{"compound": "Si", "space_group": "Fd-3m", "system": "Sb on Si's site at the perfect 60° dislocation, Burgers vector 1/2⟨110⟩, line along ⟨110⟩, glide plane (111), core structure: glide set, with a 5/7 ring and its core atoms paired along the line, one defect per 15.4 Å of line", "method": "r2SCAN meta-GGA", "remark": "this method missed its lab check; the clean dislocation would itself be charged", "Eb to the dislocation (q = +1, Eb > 0 attractive) [eV]": 0.50}